| Formula | Space group | Theory | Remark | Result |
|---|---|---|---|---|
| NaAlTe2 | I-42d | r²SCAN+rVV10 | - | volume 33.0 Å^3/atom |
| cubic Be$_3$Mn$_4$Ge$_3$O$_{12}$S | P$\bar{4}$3n, No. 218 | r²SCAN+U | - | elastic stiffness C11 153 GPa; elastic stiffness C12 90.9 GPa; elastic stiffness C44 48.1 GPa |
| monoclinic TlPuTiCl$_6$ | C2/c, No. 15 | r²SCAN+U+rVV10 | - | saturation magnetisation μ_0M_s 0.30 T |
| tetragonal Hf$_3$NbZn$_2$ | P4/mmm, No. 123 | DFT-r2SCAN | elastically unstable | theoretical density 11.3 g cm⁻³ |